At the optB88-vdW//r²SCAN+rVV10 level, the reaction OH* + nPrCOOH → C4H7O2* + H2O (nPrCOOH = butanoic acid) on non-crystalline SiO2 with 4.1 surface OH groups per square nanometer (1.45 nm² cell) (remark: not checked against measurements; one patch of a glass that a learned potential made; the slab has a lower form) shows an E(adsorbed products) − E(separated reactants) of -0.85 eV, an overall energy change of reaction from isolated reactants to isolated products of -0.20 eV and a desorption energy E_des of the gas-phase product of 0.65 eV.